HISS predicts that Al on Ge's site next to S on Ge's site in diamond-cubic Ge (Fd-3m) (net spin 1 μB at charge 0 and 0 μB at charge -1) (remark: it has rearranged away from the named sites; one vibration describes it poorly; such values missed their lab check) has a Huang–Rhys factor in charge state 0, starting from the geometry of charge state -1 of 46, an energy of the effective phonon mode at charge 0, 1D configuration coordinate for the 0/-1 transition of 14 meV, a Huang–Rhys factor in charge state -1, starting from the geometry of charge state 0 of 24 and an energy of the effective phonon mode at charge -1, 1D configuration coordinate for the 0/-1 transition of 13 meV.